First-principles data

At the r2SCAN+rVV10 level, a sheet of TaS2 (two layers, turned 180°, S over S) shows a work function φ of 5.15 eV.